Computed values

When InNaSnTe4 (space group I-4, #82) is calculated with hybrid DFT (HSE06), the E_form is -0.49 eV per atom.